crystal & case & theory & remark & (PF/τ)_max (300 K) [×10¹⁰ W/(m K² s)] & (PF/τ)_max (600 K) [×10¹⁰ W/(m K² s)] & (PF/τ)_max (900 K) [×10¹⁰ W/(m K² s)] \\
\hline
alpha-magnesium pyrovanadate & holes & r2SCAN + spin-orbit coupling & The holes are so heavy that they may hop rather than move in bands, which the calculation assumes & 7.9 & 9.8 & 10 \\